{"formula": "SrSn2O3", "sg": "P21/c", "case": "temperature: 600, bands: hse06, carriers: holes, doping: 19", "xc": "strained cells' stresses (r2SCAN+rVV10)", "longitudinal modulus, as AMSET was given it [GPa]": 53}
{"formula": "SrO", "sg": "Pm-3m", "case": "(310) surface", "xc": "r²SCAN", "remark": "perhaps lowered by a distortion", "surface energy [J/m²]": 0.69}